* cubic HfN (Fm-3m), helium trapped by the hafnium vacancy, helium with 6 N in its first coordination shell: r2SCAN meta-GGA shortest He-N distance 2.35 Å, distance of He from the nearest ideal Hf site (a vacated one) 0.00 Å